According to rSCAN, HfIr$_9$Ti$_2$ (space group P-3m1, no. 164) (remark: doubtful: it includes the strain energy of another functional's geometry) has an excess enthalpy over a mechanical mixture of Pm-3m TiIr$_3$ and Pm-3m HfIr$_3$ of 9.291 meV per atom.